1. SnGeSb4Te8 (Cm), sheet, 1 layer: PBE+D3(BJ) (remark: doubtful) conduction band minimum below the vacuum level 4.71 eV
2. Cd3STe2(100) surface (I-4m2, tetragonal), film 4.5 angstroms in thickness: HSE06@PBE conduction band minimum below the vacuum level 3.49 eV
3. TiSiO4(100) surface (Cmmm, orthorhombic), film 9.5 angstroms in thickness: DFT-PBE conduction band minimum below the vacuum level 6.80 eV
4. Ni2O3 (R-3c), (0001) surface, 6.6 Å film: DFT-r2SCAN conduction band minimum below the vacuum level 5.53 eV
5. CsRbSe (P4/nmm), (100) surface, 5.7 Å film: PW91 conduction band minimum below the vacuum level 0.46 eV
6. C(111) surface (Fd-3m, cubic), hydrogen-terminated film, 18.6 Å thick: DFT-PBE conduction band minimum below the vacuum level 0.88 eV
7. anatase HfO2(110) surface, film 4.2 angstroms in thickness: DFT-PBE conduction band minimum below the vacuum level 2.59 eV [expt.: HfO2 (phase not stated): electron affinity 2.7 eV]
8. AlGaNP(11-20) surface (R3m, rhombohedral), film 7.1 angstroms in thickness: DFT-PBEsol conduction band minimum below the vacuum level 4.50 eV
9. SrF2(010) surface (Pnma, orthorhombic), film 5.7 angstroms in thickness: DFT (LDA) conduction band minimum below the vacuum level 1.63 eV
10. GeSiCSn (R3m), (11-20) surface, 3.8 Å film: DFT-PBEsol conduction band minimum below the vacuum level 4.10 eV
11. SrTe2(001) surface (Pa-3, cubic), film 4.0 angstroms in thickness: DFT-PBE conduction band minimum below the vacuum level 3.11 eV
12. Bi3SbTe6, neutral Te vacancy defect (site 5 of 6) in a sheet, cell size N_atoms = 20: HSE06@PBE (remark: doubtful) conduction band minimum below the vacuum level 4.20 eV
13. GeSiO4(100) surface (Cmmm, orthorhombic), film 6.1 angstroms in thickness: HSE06@PBE conduction band minimum below the vacuum level 4.47 eV
14. Al4N3P (P3m1), (11-20) surface, 6.5 Å film: DFT-PBEsol conduction band minimum below the vacuum level 3.50 eV
15. SnO2(0001) surface (P3121, trigonal), film 10.4 angstroms in thickness: HSE06@PBE conduction band minimum below the vacuum level 5.32 eV [expt.: SnO2 (P42/mnm): electron affinity 4.9 eV]
16. SnSSe (P63mc, hexagonal), two-dimensional structure, layer number N = 1: MS2 (remark: doubtful) conduction band minimum below the vacuum level 5.24 eV
17. corundum-type Ga2O3(10-11) surface, film 4.1 angstroms in thickness: DFT-PBE conduction band minimum below the vacuum level 4.68 eV [expt.: Ga2O3 (C2/m): electron affinity 4 eV]
18. Al2B3As5(11-20) surface (R3m, rhombohedral), film 7.2 angstroms in thickness: PBE+D3(BJ) conduction band minimum below the vacuum level 4.32 eV
19. PbSnO2 (Imma), (110) surface, 3.9 Å film: HSE06@PBE conduction band minimum below the vacuum level 3.28 eV
20. Mg4PBr5 (P-62m), (10-10) surface, 13.6 Å film: PBE0@PBE conduction band minimum below the vacuum level 2.67 eV
21. W3SSe5, two-dimensional structure: HSEsol (remark: doubtful) conduction band minimum below the vacuum level 3.44 eV
22. GaAl2P2As(11-20) surface (P3m1, trigonal), film 3.9 angstroms in thickness: HSE06@PBE conduction band minimum below the vacuum level 3.41 eV
23. beta-Si3N4(0001) surface (P63/m, hexagonal), film 5.8 angstroms in thickness: PW91 conduction band minimum below the vacuum level 3.93 eV [expt.: Si3N4 (amorphous): electron affinity 2.1 eV]
24. NaNCO(11-20) surface (R3m, rhombohedral), film 5.2 angstroms in thickness: HSE06@PBE conduction band minimum below the vacuum level 1.29 eV